Q: What does r2SCAN ΔSCF give for a Zn atom (neighbours O at 1.90, 1.98 and 2.05 Å; H at 1.63 Å; nearest metal In at 3.26 Å; 1.63 Å from the defect) at an O vacancy holding two H (charge 0; as two H on metals; the missing O was bonded to 1 In, 1 Ga and 1 Zn; nearest metals Zn at 2.6 Å, In at 2.6 Å, Ga at 2.7 Å, Zn at 2.9 Å and Zn at 3.2 Å) in amorphous InGaZnO4 of low density (5.53 g/cm³) (remark: not checked against measurements; a learned potential made the glass)?
A: The core-electron binding energy shift ΔCEBE of Zn 2p from the Zn mean in the defect-free film is -0.10 eV.